Al4SbAs3 (No. 215) / LDA+SOC (remark: without LO-TO splitting) / top zone-centre optical mode 387 cm^-1